Calculated properties

bare Cu(111) versus 4H-SiC(0001), with one OH on each top Si atom, initial uptake of (cyclopentadienyl)tris(dimethylamido)hafnium with no inhibitor, under 10 Pa of precursor
functional: transition-state theory on optB88-vdW//r2SCAN+rVV10 (no better than guessing on published processes)
remark: r2SCAN+rVV10 missed its lab check on sticking probabilities; first steps on ideal surfaces, not a film's selectivity; this approach missed its lab check on selectivity; uptake on Cu(111) may be too high; uptake on hydroxylated SiC may be too high
lg of the uptake rate on Cu(111) relative to that on hydroxylated SiC, at 150 °C: 0.0
lg of the uptake rate on Cu(111) relative to that on hydroxylated SiC, at 250 °C: 0.1
lg of the uptake rate on Cu(111) relative to that on hydroxylated SiC, at 350 °C: 0.3